First-principles data

Within vdW-DF2, the (100) surface of tetragonal CuAl2AsSe2 (No. 119) (film 9.9 angstroms in thickness) (remark: doubtful: it includes the strain energy of another functional's geometry) is found to have an E_surf of 0.61 J/m². MgLaPt4Al2 (R-3m) was studied in r²SCAN, where its average volume per atom equals 17.9 Å3/atom. Within r²SCAN+D3(BJ)-ATM, neutral Va_Nb in tetragonal TiNbV (No. 129) (supercell size: 24 atoms, reference: pure elements) is found to have a defect formation energy of 2.23 eV. tetragonal V7Rh (No. 139) was studied in SevenNet-0 (machine-learned potential), where its lowest optical phonon frequency at Γ (imaginary shown as negative) equals 81.73 cm-1. The (001) surface of orthorhombic Ta5W6Mo (No. 71) (film 13.5 angstroms in thickness) was studied in HSE, where its calculated E_gap equals 0.00 eV. Within r²SCAN, the (110) surface of monoclinic Ti3Al7 (No. 12) (film 3.7 angstroms in thickness) is found to have an avg. NN distance rNN of 2.667 Å, a z_max − z_min of the slab's atomic positions of 2.624 Å and a smallest interatomic separation of 2.645 Å. monoclinic Y4Zn2SnSiN8 (No. 8) was studied in GGA-PBEsol, where its electron effective mass equals 0.25 m_e. Neutral Li_i in monoclinic Ga5AlNP5 (No. 6) (24-atom host supercell) was studied in r²SCAN+D3(BJ), where its calculated max. energy gap near EF equals 0.466 eV and its calculated highest occupied to lowest unoccupied eigenvalue gap equals 0.000 eV.